Simulation summary

crystal, space group, case, theory, remark, substitution energy [eV]
Sr2CaO3, Fddd, "Na substituting for Ca, 1 in 4", PBEsol, -, 4.50
cubic PuH2, "Fm-3m, no. 225", "tungsten replacing plutonium, 1 of 8 replaced", r2SCAN, not the ground state, 3.42
tetragonal Ti2NbSn, "P42/mmc, no. 131", "arsenic replacing tin, 1 of 8 replaced", LDA, doubtful: it includes the strain energy of another functional's geometry, -0.82
rhombohedral Te4O9, "R-3, no. 148", "aluminum replacing tellurium (6-fold site), 1 of 8 replaced", HSE06, doubtful: it includes the strain energy of another functional's geometry, -1.11